formula & system & method & remark & Fermi contact hyperfine parameter a of ¹¹⁵In [MHz] & ¹¹⁵In dipolar hyperfine coupling T (A∥ = A_iso + 2T) [MHz] \\
\hline
InP & V_In-S_P complex, charge 0, spin 1, about Cs symmetry, nucleus: In with 4 P at 2.54 to 2.57 Å, 2.56 Å from the atom with the most spin, mean of 2 alike & HSE06 & the ground state is unsure; the isotropic part lacks core polarization & -53.4 & -1.05 \\
bixbyite In2O3 & V_In-Hf_In complex, charge -1, spin 1/2, on the In site with 6 O at a mean 2.18 Å and the In site with 6 O at a mean 2.19 Å, about C1 symmetry, nucleus: In with 6 O at 2.06 to 2.30 Å, 2.3 Å from the atom with the most spin & PBEsol on HSE06 geometries & this charge is never the stable one; the isotropic part lacks core polarization & -131 & -2.14 \\